{"formula": "Al₈YCa₃", "sg": "P3m1", "case": "Sn_Al defect (site 3 of 4), 1 of 24 replaced", "xc": "PET-OMAD-S (machine-learned potential)", "ΔE_sub [eV]": -0.3}
{"formula": "Ba₂Mg₄SbAsBi₂", "sg": "Cm", "xc": "GGA-PBEsol", "formation energy per atom [eV/atom]": -0.7}
{"formula": "zinc telluride", "case": "P_Zn defect, 1 of 16 replaced", "xc": "r2SCAN meta-GGA", "remark": "doubtful: the cell's symmetry or starting geometry may have kept it from a lower structure", "ΔE_sub [eV]": 3.7}
{"formula": "ZnTi₈Sb₂", "sg": "C2/m", "xc": "r2SCAN+D3(BJ)", "calculated VBM–CBM gap [eV]": 0.0}
{"formula": "Sc₄PSe₂S", "sg": "P2/m", "case": "Cl_S defect, 1 of 4 replaced", "xc": "r2SCAN meta-GGA", "D(E) averaged from about 0.4 eV below to about 0.4 eV above EF [states/eV per atom]": 0.471}
{"formula": "AuPdPt₄", "sg": "P4/mmm", "case": "Pt_Pd⁰ defect, 24-atom supercell, elemental reference states", "xc": "GGA-PBEsol", "formation energy [eV]": 0.0}
{"formula": "In₂YRbI₆", "sg": "R3", "case": "Yᵢ⁰ defect, 30-atom supercell, elemental reference states", "xc": "PET-OMat-S (machine-learned potential)", "formation energy [eV]": 0.3}
{"formula": "InAt3", "sg": "C2/m", "xc": "MS-B86bl", "directionally averaged hole effective mass (harmonic mean) [m_e]": 1.038}
{"formula": "AlGaAs₂", "sg": "P1", "case": "Krᵢ⁰ defect, 24-atom supercell", "xc": "HSEsol", "calculated widest DOS gap near the Fermi level EF [eV]": 0.573, "calculated energy gap between occupied and unoccupied states [eV]": 0.573}
{"formula": "Sc₄AsS₃", "sg": "I4/mmm", "xc": "WC", "remark": "doubtful: it includes the strain energy of another functional's geometry", "formation energy per atom [eV/atom]": -2.0}
{"formula": "PtTaSe₂Te₂", "sg": "P3̄m1", "case": "As_Se defect, 1 of 8 replaced", "xc": "DFT-LDA", "D(E) averaged from about 0.4 eV below to about 0.4 eV above EF [states/eV per atom]": 0.412}
{"formula": "BiOsBaO₆", "sg": "P312", "case": "Biᵢ⁰ defect, 27-atom supercell, elemental reference states", "xc": "GGA-PBEsol", "remark": "doubtful", "formation energy [eV]": 1.6}
{"formula": "Sr2Pd2In3", "sg": "C2/m", "case": "Cd substituting for In (4-fold site), 1 in 12", "xc": "vdW-DF2", "remark": "doubtful: it includes the strain energy of another functional's geometry", "ΔE_sub [eV]": 0.0}
{"formula": "diiron carbide", "sg": "Pbcm", "case": "(010) facet, 9.7 Å thick layer", "xc": "PBEsol+DMFT", "calculated VBM–CBM gap [eV]": 0.0}
{"formula": "PdK₅O₂I", "sg": "P4/mmm", "case": "V_O⁰ defect, 36-atom supercell, elemental reference states", "xc": "GGA-PBEsol", "formation energy [eV]": 4.1}
{"formula": "phenacite-type germanium nitride", "case": "Se_Ge defect, 1 of 18 replaced", "xc": "HSE06 hybrid DFT", "ΔE_sub [eV]": 5.9}